Simulation summary

With GGA-PBE, we obtain for Mg3CdZn2S6 (P3m1) a density of 3.118 g/cm³, a mean distance to the nearest neighbour of 2.419 Å, a lattice constant a of 3.992 Å, a lattice constant c of 19.62 Å and a mean distance from the S site to its 4 nearest neighbours of 2.449 Å.